amorphous WO3 surface bearing 4.1 OH groups per square nanometer, a model of the native oxide on W metal, reaction O-H* + MoCl5 → O-MoCl4* + HCl at a full inhibitor layer of (dimethylamino)trimethylsilane (bound by SiMe3(NMe2) + H* → SiC3H9* + C2H7N; 2.7 per nm²), less one molecule per cell,, 1.46 nm² periodic slab model
functional: optB88-vdW//r²SCAN+rVV10
remark: not checked against measurements; from a constrained structure, not a true saddle; may be too low, as electrons probably enter the slab's coarsely sampled conduction band; one patch of a glass that a learned potential made
ETS relative to the separated reactants: 0.51 eV
activation barrier relative to the adsorbed state: 1.51 eV
ΔE‡ shift of the TS level by the inhibitor (inhibited − uninhibited, best site on each): 0.89 eV

1,3-CHD_ads → cyclo[CH2CHCHCHCHCH]_ads + H_ads on the (110) facet of W, chd: 1,3-cyclohexadiene
functional: rev-vdW-DF2
remark: this method missed its lab check
reaction barrier measured from the adsorbed reactant: 0.22 eV
TS energy vs. gas-phase reactant: -2.50 eV